Calculated properties

- free-standing (110) slab of tetragonal (P42/nmc) HfO$_2$ with 6 cation layers, Miller indices referred to a 3.6 × 3.6 × 5.2 Å cell, 1 NH$_3$ adsorbed per 26 Å² surface cell on each side: PBEsol on r²SCAN+rVV10 geometries (remark: not checked against measurements) bulk energy of the parent phase with respect to monoclinic P21/c bulk 134.8 meV per cation
- free-standing (111) slab of polar orthorhombic (Pca21) Hf$_{0.5}$Zr$_{0.5}$O$_2$ with 5 cation layers, P along c, Hf and Zr ordered on alternate planes, F⁻ adsorption on the positive side and F-for-O substitution on the negative side, 2 of each per 45 Å²: r²SCAN+rVV10 (remark: not checked against measurements) bulk energy of the parent phase with respect to monoclinic P21/c bulk 38.7 meV per cation
- a free-standing (001) film of 6 cation layers cut from tetragonal (P42/nmc) ZrO2, indexed on a 3.6 × 3.6 × 5.2 Å cell, in-plane lattice relaxed, with areas as cut, bare: HSE06 on r²SCAN+rVV10 geometries (remark: not checked against measurements) bulk energy of the parent phase with respect to monoclinic P21/c bulk 95.3 meV per cation